When FePtNi3 (Imm2) is calculated with PBEsol, the magnetic moment is 1.0 μB/atom.